DFT results

formula & space group & system & theory & remark & theoretical band-gap energy [eV] \\
\hline
AlO$_{3}$Y & Pnma, No. 62 & - & DD-PBE0 & - & 8.22 \\
Y4AsBiSb2 & Cmmm & -2.4% biaxial strain in the (001) plane & hybrid DFT (HSE06) & - & 0.00 \\
ordered Sr$_{0.5}$Ca$_{0.5}$I$_{2}$ & P2/m, No. 10 & (100) biaxial strain, ε = +1% & rVV10 & - & 3.20 \\
LaNb2Al4 & I4/mmm & - & HISS+SOC & - & 0.00 \\
AuLi & P2$_{1}$3, No. 198 & - & HSE12 & - & 0.00 \\
Al4Se3S3 & Cm & +1% uniaxial strain along [001], other dimensions held & revPBE0 & - & 3.11 \\
Al6P5As & P-4m2 & +1.6% uniaxial strain along [001] & DFT (PBEsol) & - & 1.24 \\
AlGeSb & R-3m & - & SG4 & - & 0.00 \\
Cu$_{2}$Eu$_{2}$GeSi & P-6m2, No. 187 & using the Ca$_{2}$Cu$_{2}$SiGe cell parameters & HISS & doubtful: it relaxed to a cell whose proportions differ from the given one's by over 8% & 0.00 \\
Zn2SSe & P3m1 & +0.75% uniaxial strain along [0001] & DFT (PBEsol) & - & 1.43 \\
Ba$_{2}$LuO$_{6}$Zr & C2/m, No. 12 & - & hybrid DFT (HSE06) & - & 0.00 \\
Cu$_{2}$InRh & I-4m2, No. 119 & - & DFT (PBEsol) & - & 0.00 \\